formula	space group	case	functional	remark	result
SiC	P6_3mc	γ-line for a rigid shift of 1/3[2-1-10] on the (0001) plane, 4H polytype, in the shuffle set, under 2% tensile biaxial strain in the plane	DFT-r2SCAN	not checked against measurements	unstable stacking fault energy γ_usf with in-plane relaxation also allowed 4041 mJ/m²; normalized displacement at the GSFE curve maximum, with sideways relaxation also allowed 0.5
Mo(CO)(NO)(a) → Mo(NO)(a) + CO(a) on the molybdenum (321) surface	-	-	harmonic transition-state theory on rev-vdW-DF2	this method missed its lab check on barriers; a lower path, on which other bonds change too, may exist	log10 of the forward rate coefficient in s⁻¹ at 200 °C 4.8; log10 of the forward rate coefficient in s⁻¹ at 300 °C 6.3; log10 of the forward rate coefficient in s⁻¹ at 400 °C 7.3
intermediate in the aqueous cleavage of the Si-Si bond of Si(OH)3-SiH3 (a cluster model of silicon) by water	-	4 further explicit waters, in pure water, associative path; at this point: adduct	B3LYP-D4/C-PCM	-	internuclear distance of the scissile Si–Si bond to the leaving group 2.342 angstrom
the gas-phase reaction SnH3Br → SnH2 + HBr	-	-	transition-state theory on ωB97M(2)//PBE0-D3(BJ)	not checked against measurements	log10 of the high-pressure-limit unimolecular rate constant k∞ in s⁻¹ at 200 °C -8.6; log10 of the high-pressure-limit unimolecular rate constant k∞ in s⁻¹ at 300 °C -4.6; log10 of the high-pressure-limit unimolecular rate constant k∞ in s⁻¹ at 400 °C -1.8